DFT results

At the DFT (r2SCAN) level, an O atom (bonded to 2 In, 1 Ga and 2 Zn; to 1 In, 1 Ga and 2 Zn without the defect; 2.54 Å from the defect) at an O vacancy holding one H (charge +1; as H on metal; the missing O was bonded to 3 In and 1 Ga; nearest metals Ga at 1.9 Å, In at 2.3 Å, In at 2.4 Å, In at 2.5 Å and In at 3.0 Å) in low-density non-crystalline InGaZnO4 (mass density 5.53 g/cm³) (remark: not checked against measurements; a learned potential made the glass; without the cell's charged background, about 0.2 eV higher per unit of positive charge; with the core hole its sign may differ) shows an O 1s binding energy shift without final-state effects, relative to the O average in the defect-free film of -0.15 eV and a defect-induced initial-state shift in the O 1s binding energy of the same atom of 0.07 eV.